First-principles data

Calculations on a free-standing (100) slab of polar orthorhombic (Pca21) HfO2 with 2 cation layers (bulk polarization along c, pristine surfaces) with r2SCAN+rVV10 (remark: not checked against measurements) yield an energy of the uncleaved crystal above the bulk monoclinic phase (space group P21/c) of 44.8 meV per cation.